r2SCAN with spin-orbit coupling, by independent particles and with the shift to HSE06's gap gives Pb7ZnTi8O24 (No. 221) (gap: HSE06, wavelength: 589, thickness: 500) a spread of the onset of absorption between polarisations with spin-orbit coupling of 0.00 eV, an absorption coefficient at 589 nm with spin-orbit coupling of 0 per μm, a limiting solar efficiency of a film 500 nm thick with spin-orbit coupling of 3.8 % and an electronic permittivity by independent particles with spin-orbit coupling of 7.05. r²SCAN predicts that the (010) facet of La2SiAs (No. 63) (remark: on the La side of (010), next to La and Si) has a barrier to splitting adsorbed H2 in r2SCAN of 0.27 eV, a barrier to splitting gaseous H2 in r2SCAN of 0.127 eV, an energy of H2's fragments side by side in r2SCAN of -0.04 eV and a transition-state energy for splitting H2 in r2SCAN of 0.13 eV. r²SCAN predicts that MgZnSe2 (No. 122) has a binding energy of a hydrogen-like donor of 41.7 meV, an orbital radius of a hydrogen-like donor of 21.7 Å and a static permittivity that screens a point charge of 8.0. r²SCAN gives interstitial P in Nb3AlC (Cmcm) (remark: with one C atom pushed out of its site) a volume that one added P atom takes up of 17.3 Å³. r2SCAN+U+rVV10 predicts that the (001) facet of Cu5V2O10 (No. 2) has an ionization potential of 7.14 eV. r2SCAN+rVV10 gives LuMoO4 (P2/c) a density of 8.03 g/cm³, an energy above competing phases of 11 meV/atom and a cohesive energy of 6.61 eV/atom. r2SCAN+rVV10 gives the (01-12) surface of Al2Hf5N3 (R-3m) a surface energy of 2.04 J/m2. r²SCAN gives the (311) facet of Nb2Ir6B (No. 225) a surface energy of 2.38 J/m2. r2SCAN+rVV10 gives Pd8RuSe15 (No. 146) a magnetic moment of 0.00 μB/atom. the study of a defect (r2SCAN+rVV10, against HSE06's band edges) gives interstitial Al in Ag2In2Se3S (C2) a defect's formation energy in mid-gap, under the growth that favours it of 3.27 eV and an interstitial's formation energy in mid-gap, from its element of 0.67 eV. r²SCAN gives SrGaGe (No. 194) a bulk modulus of 51 GPa. r²SCAN predicts that a neutral Si vacancy in Mg6SiO8 (Fm-3m) has a change of the net moment by a vacancy of 4 μB. r2SCAN+U gives Lu2Mn2O7 (No. 227) a bulk modulus of 216 GPa. r²SCAN gives L12 TiIr3 a computed band gap of 0.00 eV. r2SCAN+rVV10 gives AsTe5 (Cmmm) a volume of 30.1 Å³/atom. r2SCAN+rVV10 predicts that Ta2Se3 (No. 11) has a volume of 19.9 Å³/atom. HSE06 gives BeZnGe2As4 (I-4) a computed band gap of 1.29 eV. r²SCAN predicts that Sc2Au (No. 62) has a shear modulus of 36 GPa and a Young's modulus of 96 GPa. r²SCAN gives Sc3AlN2 (No. 194) a share of the equilibrium shape on {0001} of 11.7 %. r²SCAN gives Ta2NbW8 (C2/m) a magnetic moment of 0.00 μB/atom. evGW0 from r2SCAN gives Rb4SiS4 (No. 137) a least direct gap by evGW0 of 5.15 eV. r²SCAN gives PmHO (R-3m) an electronic permittivity by r2SCAN of 4.49. RPBE gives the (10-14) surface of Sc16O15 (R-3m) an adsorption energy of N by RPBE of -3.45 eV. r²SCAN predicts that a neutral N vacancy in InGaN2 (Pmc21) has a change of the net moment by a vacancy of 0.00 μB.